First-principles data

| formula | system | functional | remark | result |
|---|---|---|---|---|
| sinoite (disilicon dinitride oxide) | V(N), charge -1, atom: N with 3 Si at 1.70 to 1.93 Å, 2.8 Å from the defect | r²SCAN ΔSCF | such values missed their lab check | N 1s BE shift vs. pristine crystal -1.57 eV; N 1s initial-state CLS vs. defect-free bulk -1.22 eV; final-state contribution to the N 1s core-level shift relative to the perfect crystal -0.35 eV |
| a-Si3N4 surface bearing 4.3 NH2 groups and 4.3 NH groups per nm² | reaction [C2H3O2]* + MoOF4 → F* + [C2H3O2]MoOF3 at a full inhibitor layer of acetic acid (bound by AcOH + NH2* → C2H3O2* + NH3; 4.3 per nm²), less one molecule per cell,, 1.16 nm² supercell | rev-vdW-DF2//r²SCAN+rVV10 | not checked against measurements; its edge-sharing tetrahedra may be unusually reactive; one patch of a glass that a learned potential made; the slab has a lower form | ΔE_rxn (separated reactants → adsorbed products) -0.98 eV; overall energy change of reaction from isolated reactants to isolated products -0.32 eV |